Computed values

With PBEsol+DMFT, we obtain for orthorhombic CoPtSn8 in C222 a largest long-lived d-shell local moment in the paramagnetic state of 0.117 Bohr magnetons, a largest instantaneous d-shell moment m_inst of 1.374 Bohr magnetons and a quasiparticle mass enhancement of 1.099.
Calculations on tetragonal Ta3Ni4 in I4/mmm (uniaxially strained by -2% along [100]) with PBEsol+DMFT yield a largest long-lived d-shell local moment in the paramagnetic state of 0.054 Bohr magnetons, a largest instantaneous d-shell moment m_inst of 1.041 Bohr magnetons and a quasiparticle mass enhancement of 1.133.
With PBEsol+DMFT, we obtain for tetragonal MnRhPd6 in P4/mmm a largest long-lived d-shell local moment in the paramagnetic state of 4.111 Bohr magnetons and a largest instantaneous d-shell moment m_inst of 4.189 Bohr magnetons.
Calculations on cubic MnRuPt6 in Fm-3m with PBEsol+DMFT yield a largest long-lived d-shell local moment in the paramagnetic state of 4.066 Bohr magnetons and a largest instantaneous d-shell moment m_inst of 4.153 Bohr magnetons.
Calculations on tetragonal RuCoSi in P4/nmm with PBEsol+DMFT yield a largest long-lived d-shell local moment in the paramagnetic state of 0.294 Bohr magnetons, a largest instantaneous d-shell moment m_inst of 1.497 Bohr magnetons and a quasiparticle mass enhancement of 1.452.
With PBEsol+DMFT, we obtain for Nb3Cu in Cmmm a largest long-lived d-shell local moment in the paramagnetic state of 0.115 Bohr magnetons, a largest instantaneous d-shell moment m_inst of 1.750 Bohr magnetons and a quasiparticle mass enhancement of 1.107.
With PBEsol+DMFT, we obtain for Fe2Rh8Zn2SnPb3 in I4/mmm (+1.6% uniaxial strain along [001]) a largest long-lived d-shell local moment in the paramagnetic state of 2.858 Bohr magnetons and a largest instantaneous d-shell moment m_inst of 2.979 Bohr magnetons.
With PBEsol+DMFT, we obtain for AgFe2GaTe4 in Fmm2 (remark: not the ground state) a largest long-lived d-shell local moment in the paramagnetic state of 2.774 Bohr magnetons and a largest instantaneous d-shell moment m_inst of 2.906 Bohr magnetons.
With PBEsol+DMFT, we obtain for orthorhombic Mn2Fe3Pt2Ni in Pmm2 (remark: not the ground state) a largest long-lived d-shell local moment in the paramagnetic state of 3.730 Bohr magnetons and a largest instantaneous d-shell moment m_inst of 3.864 Bohr magnetons.
Calculations on tetragonal TiCo5Al4 in P4/mmm with PBEsol+DMFT yield a largest long-lived d-shell local moment in the paramagnetic state of 0.221 Bohr magnetons, a largest instantaneous d-shell moment m_inst of 1.593 Bohr magnetons and a quasiparticle mass enhancement of 1.449.
With PBEsol+DMFT, we obtain for trigonal VMo2O8 in P-3m1 a largest long-lived d-shell local moment in the paramagnetic state of 0.870 Bohr magnetons and a largest instantaneous d-shell moment m_inst of 1.537 Bohr magnetons.
Calculations on tetragonal TaCoAg2Al4 in P4/mmm with PBEsol+DMFT yield a largest long-lived d-shell local moment in the paramagnetic state of 0.828 Bohr magnetons, a largest instantaneous d-shell moment m_inst of 1.574 Bohr magnetons and a quasiparticle mass enhancement of 1.785.
With PBEsol+DMFT, we obtain for tetragonal Sc2FeGa4Ge2 in I4/mmm a largest long-lived d-shell local moment in the paramagnetic state of 0.242 Bohr magnetons, a largest instantaneous d-shell moment m_inst of 1.680 Bohr magnetons and a quasiparticle mass enhancement of 1.145.
With PBEsol+DMFT, we obtain for Mn6CO2 in P-31m (at 10 GPa) a largest long-lived d-shell local moment in the paramagnetic state of 2.457 Bohr magnetons and a largest instantaneous d-shell moment m_inst of 2.986 Bohr magnetons.
With PBEsol+DMFT, we obtain for orthorhombic TaNbAs2 in Imm2 a largest long-lived d-shell local moment in the paramagnetic state of 0.065 Bohr magnetons and a largest instantaneous d-shell moment m_inst of 1.727 Bohr magnetons.
With PBEsol+DMFT, we obtain for Fe2Au5Si in Pbam (remark: not the ground state) a largest long-lived d-shell local moment in the paramagnetic state of 2.797 Bohr magnetons and a largest instantaneous d-shell moment m_inst of 2.885 Bohr magnetons.
With PBEsol+DMFT, we obtain for orthorhombic Ru2Ir4CoCu in C222 a largest long-lived d-shell local moment in the paramagnetic state of 0.462 Bohr magnetons, a largest instantaneous d-shell moment m_inst of 1.574 Bohr magnetons and a quasiparticle mass enhancement of 1.235.
With PBEsol+DMFT, we obtain for hexagonal CaRh3Ge2 in P6/mmm a largest long-lived d-shell local moment in the paramagnetic state of 0.000 Bohr magnetons, a largest instantaneous d-shell moment m_inst of 1.129 Bohr magnetons and a quasiparticle mass enhancement of 1.076.
Calculations on trigonal HfV3Pb2C2 in P3m1 with PBEsol+DMFT yield a largest long-lived d-shell local moment in the paramagnetic state of 0.411 Bohr magnetons, a largest instantaneous d-shell moment m_inst of 1.879 Bohr magnetons and a quasiparticle mass enhancement of 1.284.
With PBEsol+DMFT, we obtain for cubic Cs2NbI6 in Fm-3m (biaxially strained by -1.2% in the (110) plane) a largest long-lived d-shell local moment in the paramagnetic state of 0.994 Bohr magnetons and a largest instantaneous d-shell moment m_inst of 1.754 Bohr magnetons.
With PBEsol+DMFT, we obtain for tetragonal Nd2MnReSn2 in P-4m2 a largest long-lived d-shell local moment in the paramagnetic state of 3.160 Bohr magnetons and a largest instantaneous d-shell moment m_inst of 3.390 Bohr magnetons.
Calculations on orthorhombic Mo2Ru3Co3 in Amm2 with PBEsol+DMFT yield a largest long-lived d-shell local moment in the paramagnetic state of 0.242 Bohr magnetons, a largest instantaneous d-shell moment m_inst of 1.773 Bohr magnetons and a quasiparticle mass enhancement of 1.368.
Calculations on Hf3VFe8 in R3m with PBEsol+DMFT yield a largest long-lived d-shell local moment in the paramagnetic state of 1.025 Bohr magnetons, a largest instantaneous d-shell moment m_inst of 2.205 Bohr magnetons and a quasiparticle mass enhancement of 2.236.
Calculations on monoclinic CoAuInSb in Pm (ordered Pm structure with 50% unlike-atom pairs) with PBEsol+DMFT yield a largest long-lived d-shell local moment in the paramagnetic state of 0.256 Bohr magnetons, a largest instantaneous d-shell moment m_inst of 1.408 Bohr magnetons and a quasiparticle mass enhancement of 1.396.
With PBEsol+DMFT, we obtain for K2FeSe2 in Ibam a largest long-lived d-shell local moment in the paramagnetic state of 3.774 Bohr magnetons and a largest instantaneous d-shell moment m_inst of 3.807 Bohr magnetons.
Calculations on NbS in Fm-3m with PBEsol+DMFT yield a largest long-lived d-shell local moment in the paramagnetic state of 0.245 Bohr magnetons, a largest instantaneous d-shell moment m_inst of 1.773 Bohr magnetons and a quasiparticle mass enhancement of 1.205.
Calculations on tetragonal Fe4IrGa5 in P4/mmm with PBEsol+DMFT yield a largest long-lived d-shell local moment in the paramagnetic state of 0.723 Bohr magnetons, a largest instantaneous d-shell moment m_inst of 1.820 Bohr magnetons and a quasiparticle mass enhancement of 1.773.
Calculations on triclinic CrPt4 in P-1 (biaxially strained by -1.2% in the (100) plane) with PBEsol+DMFT yield a largest long-lived d-shell local moment in the paramagnetic state of 2.646 Bohr magnetons and a largest instantaneous d-shell moment m_inst of 3.172 Bohr magnetons.
Calculations on VSi in Fm-3m with PBEsol+DMFT yield a largest long-lived d-shell local moment in the paramagnetic state of 0.327 Bohr magnetons, a largest instantaneous d-shell moment m_inst of 1.869 Bohr magnetons and a quasiparticle mass enhancement of 1.318.
With PBEsol+DMFT, we obtain for Ta2CrOs in P4/mmm a largest long-lived d-shell local moment in the paramagnetic state of 0.106 Bohr magnetons, a largest instantaneous d-shell moment m_inst of 1.769 Bohr magnetons and a quasiparticle mass enhancement of 1.106.
Calculations on tetragonal ZrNbSi2Bi2 in P4mm (uniaxially strained by -1.2% along [001]) with PBEsol+DMFT yield a largest long-lived d-shell local moment in the paramagnetic state of 0.081 Bohr magnetons, a largest instantaneous d-shell moment m_inst of 1.740 Bohr magnetons and a quasiparticle mass enhancement of 1.040.
With PBEsol+DMFT, we obtain for tetragonal VIr3 in I4/mmm a largest long-lived d-shell local moment in the paramagnetic state of 0.201 Bohr magnetons, a largest instantaneous d-shell moment m_inst of 1.823 Bohr magnetons and a quasiparticle mass enhancement of 1.121.